Mg₃BN₃ (P6₃/m), neutral B antisite on the N site, relative to the pure elements, supercell of 28 atoms | rMS-RPBEl | formation energy 4.97 eV
Ba₃Au₈Sn₃ (C2/m) | DFT-LDA | density of states within about 0.4 eV of the Fermi level 0.402 states/eV per atom
(101̄1)-oriented IrCo surface (R3̄m), slab thickness = 6.8 Å | HSE12 (remark: doubtful: the cells may be in different spin or electronic states, so their differences needn't come from the stated change) | magnetic moment 1.08 μB per atom
(101)-oriented ordered IrIn₀.₂Al₀.₈ surface (P4/mmm), slab thickness = 8.8 Å | r2SCAN+SOC | work function 4.07 eV
CaCo₆As₄ (P6̄m2), Rh at the Co position (11-fold site), substituted fraction x = 1/18 | rev-vdW-DF2 | density of states within about 0.4 eV of the Fermi level 0.704 states/eV per atom
SrSbAsO6 (P312), (11-20) surface, 10.2 Å film | HSEsol | calculated smallest direct gap 4.176 eV
BaBr₂F₈ (I4̄), O at the F position (site 2 of 4), substituted fraction x = 1/32 | DFT (PBEsol) | calculated widest gap near the Fermi level 2.491 eV | calculated gap between filled and empty levels 0.813 eV
ordered GaP₀.₆₂₅As₀.₃₇₅ (P3m1), Al at the Ga position (site 2 of 8), substituted fraction x = 1/24 | OFR2 (remark: doubtful: it includes the strain energy of another functional's geometry) | substitution energy -0.40 eV